Formula & System & Functional & Remark & Isotropic part of the ¹H hyperfine tensor [MHz] & ¹H hyperfine coupling tensor principal component (smallest in magnitude) [MHz] & ¹H hyperfine interaction along the principal axis of second-strongest coupling [MHz] & Principal ¹H hyperfine coupling constant of greatest magnitude [MHz] \\
\hline
amorphous form of InGaZnO4 & H atom (neighbours Zn at 1.75 Å (which has 3 O), In at 2.13 Å (5 O); nearest O at 2.59 and 2.70 Å; H at 1.91 Å) at an O vacancy holding two H (charge +1; as two H on metals; the missing O was bonded to 3 In and 1 Zn; nearest metals Zn at 1.7 Å, In at 2.3 Å, In at 2.3 Å, In at 2.5 Å and Zn at 3.0 Å) & LAK on r2SCAN geometries & a learned potential made the glass; the structure isn't a minimum in HSE06; this form is never the stable one in HSE06 & 526 & 524 & 526 & 529 \\